Computed values

[r²SCAN+U] strontium chromium oxide (SrCr2O4) (Pmmn): Cr 3d electron count per atom (filled states) = 4.1, centre of gravity of the occupied Cr 3d states with respect to the top of the valence band = -2.24 eV, O 2p electron count per atom (filled states) = 5.1, centre of gravity of the occupied O 2p states with respect to the top of the valence band = -3.43 eV
[r2SCAN] Nb4Rh5Bi5 intermetallic (I-4): Nb 4d electron count per atom (filled states) = 4.1, centre of gravity of the occupied Nb 4d states with respect to the top of the valence band = -2.15 eV, Rh 4d electron count per atom (filled states) = 8.3, centre of gravity of the occupied Rh 4d states with respect to the top of the valence band = -2.81 eV, Bi 6s electron count per atom (filled states) = 1.6, centre of gravity of the occupied Bi 6s states with respect to the top of the valence band = -11.25 eV
[r2SCAN] Y6Al2Sn intermetallic (Immm): Y 4d electron count per atom (filled states) = 2.0, occupied Y 4d band center relative to the Fermi level = -1.28 eV, Al 3p electron count per atom (filled states) = 2.5, occupied Al 3p band center relative to the Fermi level = -1.66 eV, Sn 5s electron count per atom (filled states) = 1.4, occupied Sn 5s band center relative to the Fermi level = -7.59 eV
[r2SCAN] RbTe2O6 (Fd-3m): O 2p electron count per atom (filled states) = 4.8, occupied O 2p band center relative to the Fermi level = -4.84 eV
[r²SCAN+rVV10] alpha-CsCl: Cs 5p electron count per atom (filled states) = 6.0, centre of gravity of the occupied Cs 5p states with respect to the top of the valence band = -6.20 eV, Cl 3p electron count per atom (filled states) = 5.8, centre of gravity of the occupied Cl 3p states with respect to the top of the valence band = -0.48 eV
[r²SCAN+U] Cu1 O10 Te2 V2 (P-1): Te 5p electron count per atom (filled states) = 1.8, centre of gravity of the occupied Te 5p states with respect to the top of the valence band = -4.49 eV, O 2p electron count per atom (filled states) = 4.9, centre of gravity of the occupied O 2p states with respect to the top of the valence band = -2.94 eV
[r2SCAN] Hf6GeSb2 (P-62m): Hf 5d electron count per atom (filled states) = 3.2, occupied Hf 5d band center relative to the Fermi level = -2.35 eV, Ge 4s electron count per atom (filled states) = 1.2, occupied Ge 4s band center relative to the Fermi level = -9.94 eV, Ge 4p electron count per atom (filled states) = 3.0, occupied Ge 4p band center relative to the Fermi level = -3.82 eV
[r²SCAN+U] CsVHP3O10 (C2/c): P 3p electron count per atom (filled states) = 1.0, centre of gravity of the occupied P 3p states with respect to the top of the valence band = -6.82 eV, O 2p electron count per atom (filled states) = 4.9, centre of gravity of the occupied O 2p states with respect to the top of the valence band = -4.47 eV
[r²SCAN+U] manganese vanadium oxide (Mn2VO5) (C2/c): Mn 3d electron count per atom (filled states) = 5.0, centre of gravity of the occupied Mn 3d states with respect to the top of the valence band = -3.28 eV, V 3d electron count per atom (filled states) = 2.9, centre of gravity of the occupied V 3d states with respect to the top of the valence band = -4.64 eV, O 2p electron count per atom (filled states) = 5.0, centre of gravity of the occupied O 2p states with respect to the top of the valence band = -3.79 eV
[r2SCAN] V8Ga2C3N3 (P-3m1): V 3d electron count per atom (filled states) = 3.7, occupied V 3d band center relative to the Fermi level = -3.00 eV, Ga 4s electron count per atom (filled states) = 1.2, occupied Ga 4s band center relative to the Fermi level = -6.72 eV, Ga 4p electron count per atom (filled states) = 2.3, occupied Ga 4p band center relative to the Fermi level = -3.58 eV
[r2SCAN] Cs3Nb5O14 (P31m): Cs 5p electron count per atom (filled states) = 6.0, centre of gravity of the occupied Cs 5p states with respect to the top of the valence band = -5.54 eV, Nb 4d electron count per atom (filled states) = 2.6, centre of gravity of the occupied Nb 4d states with respect to the top of the valence band = -2.73 eV, O 2p electron count per atom (filled states) = 4.8, centre of gravity of the occupied O 2p states with respect to the top of the valence band = -1.53 eV
[r2SCAN] Sr3Rh3P2 (Pnma): Rh 4d electron count per atom (filled states) = 8.7, occupied Rh 4d band center relative to the Fermi level = -2.43 eV, P 3p electron count per atom (filled states) = 3.9, occupied P 3p band center relative to the Fermi level = -4.07 eV
[r2SCAN] Ag3 Br2 F6 Pb1 (C2/m): Ag 4d electron count per atom (filled states) = 9.8, occupied Ag 4d band center relative to the Fermi level = -2.21 eV, Pb 6s electron count per atom (filled states) = 0.9, occupied Pb 6s band center relative to the Fermi level = -8.25 eV, Pb 6p electron count per atom (filled states) = 0.7, occupied Pb 6p band center relative to the Fermi level = -5.03 eV
[r²SCAN+rVV10] barium calcium copper telluride (BaCaCuTe3) (Cmcm): Ba 5p electron count per atom (filled states) = 6.0, occupied Ba 5p band center relative to the Fermi level = -13.04 eV, Cu 3d electron count per atom (filled states) = 9.8, occupied Cu 3d band center relative to the Fermi level = -2.26 eV, Te 5s electron count per atom (filled states) = 1.9, occupied Te 5s band center relative to the Fermi level = -10.34 eV
[r2SCAN] calcium indium oxide (CaIn5O8) (F-43m): In 5s electron count per atom (filled states) = 0.7, occupied In 5s band center relative to the Fermi level = -7.27 eV, In 5p electron count per atom (filled states) = 0.7, occupied In 5p band center relative to the Fermi level = -5.84 eV, O 2p electron count per atom (filled states) = 5.0, occupied O 2p band center relative to the Fermi level = -5.16 eV
[r2SCAN] Ga1 Se4 Te4 V4 (F-43m): Ga 4s electron count per atom (filled states) = 1.1, centre of gravity of the occupied Ga 4s states with respect to the top of the valence band = -7.76 eV, Ga 4p electron count per atom (filled states) = 2.0, V 3d electron count per atom (filled states) = 3.8, centre of gravity of the occupied V 3d states with respect to the top of the valence band = -2.15 eV, Te 5s electron count per atom (filled states) = 1.7
[r2SCAN] Y4CuIn intermetallic (P21/m): Y 4d electron count per atom (filled states) = 2.1, occupied Y 4d band center relative to the Fermi level = -1.33 eV, Cu 3d electron count per atom (filled states) = 9.7, occupied Cu 3d band center relative to the Fermi level = -3.21 eV, In 5s electron count per atom (filled states) = 1.2, occupied In 5s band center relative to the Fermi level = -5.68 eV
[r²SCAN+rVV10] Y5PTe5 (C2/m): Y 4d electron count per atom (filled states) = 2.1, P 3p electron count per atom (filled states) = 4.0, occupied P 3p band center relative to the Fermi level = -3.36 eV, Te 5s electron count per atom (filled states) = 1.7, occupied Te 5s band center relative to the Fermi level = -12.07 eV, Te 5p electron count per atom (filled states) = 4.6
[r2SCAN] Ba6Sr12Ca intermetallic (R-3): Ba 5p electron count per atom (filled states) = 6.0, occupied Ba 5p band center relative to the Fermi level = -14.62 eV
[r2SCAN] ZnIn6Sn2 (C2/m): Sn 5s electron count per atom (filled states) = 1.6, occupied Sn 5s band center relative to the Fermi level = -6.68 eV, Sn 5p electron count per atom (filled states) = 2.6, occupied Sn 5p band center relative to the Fermi level = -3.22 eV
[r2SCAN] TlAgO(SeO4) (C2/c): Tl 6s electron count per atom (filled states) = 0.9, centre of gravity of the occupied Tl 6s states with respect to the top of the valence band = -5.53 eV, Tl 6p electron count per atom (filled states) = 0.7, centre of gravity of the occupied Tl 6p states with respect to the top of the valence band = -4.32 eV, Ag 4d electron count per atom (filled states) = 9.9, centre of gravity of the occupied Ag 4d states with respect to the top of the valence band = -0.98 eV
[r²SCAN+rVV10] As1 Cl4 P3 Sr8 (R-3m): Cl 3p electron count per atom (filled states) = 5.8, centre of gravity of the occupied Cl 3p states with respect to the top of the valence band = -5.03 eV
[r2SCAN] Sc4ZrIr5 intermetallic (P4/mmm): Sc 3d electron count per atom (filled states) = 1.9, occupied Sc 3d band center relative to the Fermi level = -2.99 eV, Zr 4d electron count per atom (filled states) = 3.0, occupied Zr 4d band center relative to the Fermi level = -3.55 eV, Ir 5d electron count per atom (filled states) = 8.1, occupied Ir 5d band center relative to the Fermi level = -3.14 eV
[r2SCAN] Ti6NiZn5 intermetallic (Immm): Ti 3d electron count per atom (filled states) = 3.2, occupied Ti 3d band center relative to the Fermi level = -1.62 eV, Ni 3d electron count per atom (filled states) = 8.7, occupied Ni 3d band center relative to the Fermi level = -2.73 eV, Zn 3d electron count per atom (filled states) = 9.9, occupied Zn 3d band center relative to the Fermi level = -7.43 eV